First-principles data

r2SCAN with HSE06 band edges predicts that the O_As defect in Ga4CdAs4S (#160) (site 3a: 0 0 0.05) (remark: further charges may be stable) has a zero-phonon line (ZPL) for hole capture at q = -1 of 0.71 eV, a Franck–Condon shift for hole capture at charge -1 of 0.54 eV, a mean energy of the phonons coupled to hole capture by a centre of charge -1 of 26 meV and a classical energy barrier for hole capture by multiphonon emission at charge -1 of 0.01 eV. HSE06 gives the Na_W defect in 2H-WS2 (#194) a (0/-) level relative to the valence band maximum of 0.23 eV, a (0/-) level's depth below the conduction band minimum of 1.35 eV, a (-/2-) level relative to the valence band maximum of 1.03 eV and a (-/2-) level's depth below the conduction band minimum of 0.56 eV. r²SCAN gives the (101) surface plane of Cu3Ba2O4Cl2 (#139) (outermost layer half a plane of Cu, subsurface Ba) a directionally averaged tensile surface stress of -0.3 N/m. r2SCAN with HSE06 band edges predicts that the V_Ti defect in tetragonal TiZn2O4 (in the growth regime where the defect forms most readily) (remark: further charges may be stable) has an E_form (EF at midgap) of 4.58 eV. r²SCAN predicts that the Ga_Si-S_O associate in α-quartz SiO2 (remark: Ga_Si–S_O(+3) has rearranged away from the named sites; Ga_Si–S_O(+3) may not be converged; S_O(+2) may not be converged; the host may rearrange around S_O(+2)) has a complex binding energy (Ga_Si⁺ + S_O²⁺ -> (Ga_Si-S_O)³⁺, positive if bound) of 3.68 eV. r²SCAN predicts that the (001) surface plane of InCa3P3 (#62) (outermost layer Ca, subsurface Ca and P) has a change in distance of the outermost Ca atoms from the slab midplane on relaxation of -0.32 angstrom. r²SCAN predicts that the neutral V_Zr defect in ZrCa2O4 (#55) (Zr-rich) has an unrelaxed defect formation energy of 17.54 eV and a change in net magnetisation of 2 Bohr magnetons. r²SCAN gives the (100) surface plane of mawsonite (SnFe2Cu6S8) (outermost layer Cu2S2, subsurface CuFe2S2) an E_vac − EF of 5.78 eV.